In4Ga2P3As3 in Pmm2 / HSE06 / CBM effective mass: 0.06 m_e
Hg1 Mg3 Se4 in P-43m, #215 / r2SCAN / CBM effective mass: 0.17 m_e
Pb2 S1 Se2 Zn1 in P3m1, #156 / r2SCAN / CBM effective mass: 0.84 m_e
MgCd2Zn3Se6 in P3m1 / r2SCAN+D3(BJ)-ATM / CBM effective mass: 0.13 m_e
Ag1 Na1 S2 Zn1 in P3m1, #156 / HSE06 / CBM effective mass: 0.19 m_e
RbNaMg2Sb2 in P4mm / PBEsol+D3(BJ) (remark: doubtful) / CBM effective mass: 0.41 m_e
NaAlPb2O6 in R3 / PBEsol / CBM effective mass: 0.27 m_e
Al1 In4 Sb5 in I-4m2, #119 / HSE06 / CBM effective mass: 0.04 m_e